Calculated properties

compound  space group  case  measured  functional  remark  surface formation energy [J m⁻²]
FeMn (110) surface  P4/mmm  slab thickness = 8.6 Å  -  PBEsol  doubtful  3.87
Zn2Mg3O5 (100) surface  C2/m  slab thickness = 17.3 Å  -  rigid-ion Morse (force field)  -  2.78
ruthenium (Ru)  -  (10-10) facet, slab thickness = 7.0 Å  -  r2SCAN  -  3.17
tungsten (W)  -  (111) facet, slab thickness = 7.3 Å  W (Im-3m): mean surface energy = 2.9 J/m² (crystal-vapor)  MACE-MPA-0 (machine-learned potential)  -  3.95
CaBa2B2O6 (100) surface  C2/m  slab thickness = 12.6 Å  -  MACE-MPA-0 (machine-learned potential)  -  0.93
MoTaN (100) surface  P4/nmm  slab thickness = 7.7 Å  -  vdW-DF2  -  2.86
In3NPAs (11-20) surface  P3m1  slab thickness = 6.0 Å  -  PET-OMat-S (machine-learned potential)  -  0.46
Ga3PAsSb (11-20) surface  P3m1  slab thickness = 6.1 Å  -  LDA  doubtful: it includes the strain energy of another functional's geometry  0.75
Fe2LaGe2 (101) surface  I4/mmm  slab thickness = 3.8 Å  -  PBEsol  doubtful  1.74
Al3GaPAs3 (11-20) surface  R3m  slab thickness = 8.0 Å  -  PBE  -  0.69
calcium digermanide (CaGe2)  P-3m1  (11-20) facet, slab thickness = 14.2 Å  -  PBE  -  0.64
HfNi2Sb  P63/mmc  (10-10) surface, 3.6 Å film  -  MACE-MPA-0 (machine-learned potential)  -  2.07
AlSc4N5 (100) surface  C2/m  slab thickness = 18.2 Å  -  PBE  -  3.31
GaInPAs (11-20) surface  R3m  slab thickness = 4.0 Å  -  PET-OMat-S (machine-learned potential)  -  0.38
Nb2TaC3 (010) surface  Immm  slab thickness = 8.9 Å  -  PBEsol  -  1.77
HgBa (110) surface  Pm-3m  slab thickness = 14.4 Å  -  MACE-MPA-0 (machine-learned potential)  -  0.32
δ1-molybdenum mononitride (11-20) surface  -  slab thickness = 10.0 Å  -  PBEsol  -  2.25
stishovite (SiO2)  P42/mnm  (100) surface, 14.7 Å film  SiO2 (phase not stated): mean surface energy = 0.3 J/m²  BKS (force field)  -  3.05
B2 ScMg (110) surface  -  slab thickness = 12.6 Å  -  PBEsol  -  1.17
BeGeAs2 (11-20) surface  P3m1  slab thickness = 3.8 Å  -  PBE  doubtful: it includes the strain energy of another functional's geometry  0.52
tantalum disilicide (TaSi2)  Fddd  (001) facet, slab thickness = 8.7 Å  -  PBEsol  -  2.50
aluminum phosphate (AlPO4)  P21  (001) facet, slab thickness = 9.0 Å  -  PBE+D3(BJ)  doubtful: it includes the strain energy of another functional's geometry  0.95
Pt2GeSi (100) surface  Pmn21  slab thickness = 5.4 Å  -  PBEsol  -  1.52
AuNa2 (101) surface  I4/mcm  slab thickness = 11.2 Å  -  LDA  doubtful: it includes the strain energy of another functional's geometry  0.49
In  Im-3m  (001) surface, 9.5 Å film  In (I4/mmm): mean surface energy = 0.63 J/m² (generally measured just below melting point)  PBE  -  0.36
MgTe3  P-421m  (100) surface, 15.5 Å film  -  rVV10  doubtful: the cells may differ in a second way, such as a distortion that only some of them made, so their differences needn't come from the stated change  0.01
MnP-type palladium monosilicide (100) surface  Pnma  slab thickness = 11.1 Å  -  r2SCAN  -  1.67
Al2CoRu (110) surface  P4/mmm  slab thickness = 4.1 Å  -  PBEsol  -  2.54
diplatinum silicide (Pt2Si)  I4/mmm  (100) facet, slab thickness = 11.8 Å  -  PET-OMat-S (machine-learned potential)  -  1.45
rokühnite (H4FeO2Cl2)  -  (110) facet, slab thickness = 11.5 Å  -  PBE  -  0.09
Ru2CSi (100) surface  P21  slab thickness = 8.8 Å  -  PET-MAD-S 1.6 (machine-learned potential)  -  2.18
Ga2Ni3Sb2 (110) surface  C2/m  slab thickness = 3.6 Å  -  LDA  doubtful: it includes the strain energy of another functional's geometry  1.03